First-principles data

## m-HfO₂, (Si_{Hf} + Cuᵢ) complex, charge +2, spin 1/2, about C1 symmetry, nucleus: Hf with 7 O at 2.04 to 2.26 Å, 3.97 Å from the atom with the most spin
DD-PBE0 on HSE06 geometries results
remark: hardly checked against measurements for such a metal; the isotropic part lacks core polarization
isotropic hyperfine coupling constant of ¹⁷⁷Hf: 2.73 MHz
axial part (A∥ − A_iso)/2 of the ¹⁷⁷Hf hyperfine tensor: 0.80 MHz

## Si dangling bond with two Si back bonds and one O back bond near the Si(001)/HfSiO₄ interface after F addition, 0.7 Å inside the Si from interface 1, where its top (001) surface meets HfSiO₄
r2SCAN meta-GGA results
remark: one site in one model; shallow levels aren't counted; a lower structure may be missing
stable charge q for EV ≤ EF ≤ EC of Si: 0.00 e

## the reaction Rh(cyclo[CH2CHCHCHCHCH])* → Rh* + cyclo[CH2CHCHCHCHCH]* on Rh(100)
harmonic transition-state theory on RPBE//rev-vdW-DF2 results
remark: a bond is so stretched that an adsorbate may be little more than its pieces
log10 of the forward rate constant in s⁻¹ at 200 °C: 9.8
log10 of the forward rate constant in s⁻¹ at 300 °C: 10.3
log10 of the forward rate constant in s⁻¹ at 400 °C: 10.7

## CH₂CNH(a) → CH₂CN(a) + H(a) on RuAl(110)-Al/Ru
harmonic transition-state theory on r²SCAN+rVV10//rev-vdW-DF2 results
remark: the same calculation in rev-vdW-DF2 missed its lab check on barriers; the slab's lower magnetic state isn't used
log10 of the forward rate constant in s⁻¹ at 200 °C: 0.9
log10 of the forward rate constant in s⁻¹ at 300 °C: 3.1
log10 of the forward rate constant in s⁻¹ at 400 °C: 4.7
log10 of the reverse rate coefficient in s⁻¹ per surface site at 300 °C, for unit coverages of the reacting species: 0.1
reactive sticking coefficient at 300 °C (log10): 0.0

## the third transition state in the aqueous cleavage of the Si-O bond of Si(OH)2-O in the ring Si(OH)2O(SiH2O)4 (a cluster model of SiO2) by two HF, 3 further explicit waters, etchant at 1 mol/L, its parts already together, associative path; at this point: Si-O breaks
ωB97M-V/SMD//B3LYP-D4 results
remark: a structure keeps a stray imaginary mode
WBI of the Si–O bond to the leaving group: 0.23
IAO charge on the central Si atom: 1.94 e
IAO charge on the leaving O: -0.86 e

## α-cristobalite SiO₂(101) surface with 4.9 single silanol groups per nm², band of the bend of OH bonded to Si (mixed with the Si-O stretch of OH bonded to Si; motion of the slab's own bonds; the lower in wavenumber of 2 such; 4 modes per cell) at the reacting site after the step O-H* + HfCp2Cl2 → O-Hf(C5H5)2Cl* + HCl, cell area 1.6 nm²
DFT (PBEsol) results
remark: such values missed their lab check in r2SCAN+rVV10; the product may have lower forms
intensity-weighted band centre (harmonic): 873 cm-1

## beta-Ga₂O₃, Mo_{Ga} defect, charge +1, spin 1, on the Ga site with 6 O at a mean 2.00 Å, about C1 symmetry, nucleus: Mo with 6 O at 1.94 to 2.11 Å, part of the defect and with the most spin
DD-PBE0 on HSE06 geometries results
remark: not checked against measurements
molybdenum-95 NQCC: 6.97 MHz

## amorphous indium gallium zinc oxide with an atomic ratio of In:Ga:Zn = 3:2:1, O atom (bonded to 3 In and 1 Ga; 2.90 Å from the defect) at interstitial H (charge +1; as a hydroxyl; nearest metals Ga at 2.5 Å, In at 2.6 Å, Ga at 2.6 Å, In at 2.7 Å and In at 2.8 Å)
HSE06 on r²SCAN geometries results
remark: such values missed their lab check; a learned potential made the glass
¹⁷O C_Q: -1.30 MHz